{"compound": "pristine AlN (10-10) facet", "system": "surface Al atom (bonded to 4 N; 0.8 Å below the surface's top heavy atom; one of 6 alike)", "method": "HSE06 ΔSCF on r2SCAN+rVV10 geometries", "remark": "its lab check passed, but had no case like this; its calibration, in a metal, may not carry over", "Al 2p3/2 core-electron binding energy (CEBE) relative to vacuum after calibration to a single measured line [eV]": 77.02}
{"compound": "Al₂O₃ (amorphous, 7.2 surface F per nm²)", "system": "surface Al atom (bonded to F and 4 O, and to N of the adsorbate; 1.7 Å below the adsorbate-free surface's top heavy atom) beside intact adsorbed NH3, coverage = 0.90/nm2", "method": "HSE06 ΔSCF on r2SCAN+rVV10 geometries", "remark": "its lab check passed, but had no case like this; one small patch, and a learned potential made the glass; the surface is metastable, as it has a lower form; its calibration, in a metal, may not carry over; a bond of the surface opens", "Al 2p3/2 core-electron binding energy (CEBE) from the adsorbate-free substrate's vacuum level on a scale anchored to one measured line [eV]": 81.72}
{"compound": "(101) face of alpha-cristobalite SiO₂ carrying 4.9 hydroxyls per square nanometre as single silanols", "system": "Al atom (in AlCl2; bonded to 2 Cl, and to 2 O of the surface) of the adsorbed product of the step O-H* + AlCl3 → O-AlCl2* + HCl, coverage = 0.61/nm2", "method": "HSE06 ΔSCF on r2SCAN+rVV10 geometries", "remark": "its lab check passed, but had no case like this; its calibration, in a metal, may not carry over; the product may have lower forms", "Al 2p3/2 core-electron binding energy (CEBE) from the adsorbate-free substrate's vacuum level on a scale anchored to one measured line [eV]": 81.00}
{"compound": "pristine RuAl (110) facet", "system": "surface Al atom (bonded to 6 Ru and 3 Al, and to C and W of the adsorbate; 0.1 Å below the adsorbate-free surface's top heavy atom) beside intact adsorbed W(CO)6, coverage = 1.00/nm2", "method": "PBEsol ΔSCF on r2SCAN+rVV10 geometries", "remark": "its lab check passed, but had no case like this; its calibration, in a metal, may not carry over; at best metastable, as a reacted form is lower", "BE(Al 2p3/2) relative to the Fermi edge with single-line experimental calibration [eV]": 72.24}